Compound	Case	Method	Remark	ΔE_seg relative to the lowest-energy bulk site in RuAl (negative values favor segregation) [eV]
O (interstitial) at a grain boundary in RuAl (CsCl prototype, asymmetric Σ75, (3 4̄ 0)/(2 1̄1 10), 52.2°)	MLIP stability rank 16/127 (rank 1 most stable), solute coverage 0.75 atoms/nm²	DFT (r2SCAN)	not checked against measurements	-1.01